[PBE] CaHfIrZn [F-43m], (110) surface, 4.7 Å film (remark: doubtful: it includes the strain energy of another functional's geometry): specific surface energy = 0.95 J m⁻²